First-principles data

When hexagonal Zr6MnSn2 (P-62m, No. 189) is calculated with GGA-PBEsol (remark: without LO-TO splitting), the maximum zone-center phonon frequency (no LO-TO splitting) is 212 cm-1.
When C17H22O5S (P1) (at 1.5 GPa) is calculated with MGGAC (remark: doubtful), the orientationally averaged effective hole mass (harmonic average) is 5.500 mₑ.
We ran SG4 on rhombohedral Cr2Hf2C3 (R3m, No. 160) and found that its density of states within about 0.2 eV of the Fermi energy is 0.316 states/eV per atom.
We ran HSE06 on tetragonal HfPtMn (I4mm, No. 107) and found that its E_form is -0.7 eV per atom.
When monoclinic C8H18N2S4 (C2/m, No. 12) is calculated with HSE06+D3(BJ) (remark: doubtful: it includes the strain energy of another functional's geometry), the E_form is -0.2 eV per atom.
We ran BEEF-vdW on tetragonal ScU3Cu8Si8 (I4mm, No. 107) ((001)-plane biaxial strain: +4.5%) and found that its computed VBM–CBM gap is 0.0 eV.
When trigonal MgAl2TiO6 (P-3m1, No. 164) (at the lattice parameters of MgAl2ZrO6) is calculated with HSE06, the computed VBM–CBM gap is 1.4 eV.
When tetragonal Sb2CrO2S3 (I4/mmm, No. 139) (spins antiparallel between neighbouring (101) planes) is calculated with GGA-PBEsol, the density of states within about 0.4 eV of the Fermi energy is 0.480 states/eV per atom, the largest atomic spin magnetic moment is 2.543 Bohr magnetons and the energy difference ΔE relative to the ferromagnetically initialised solution is 87.86 meV per Cr atom.
We ran r²SCAN on orthorhombic Fe4Co2PtNi3 (Amm2, No. 38) and found that its volume is 12 Å³ per atom.
We ran r²SCAN on tetragonal Au12InSn2 (I4/m, No. 87) and found that its volume is 19 Å³ per atom.
When monoclinic Ti2CdI4 (C2/m, No. 12) ((001)-plane biaxial strain: +1.6%) is calculated with GGA-PBEsol, the energy relative to the unstrained structure is 1.337 meV/atom and the average in-plane normal stress (+ tensile, − compressive) is 0.622 GPa.
We ran LDA on monoclinic Sr2GeO2Se2 (C2/m, No. 12) and found that its orientationally averaged effective hole mass (harmonic average) is 0.806 mₑ.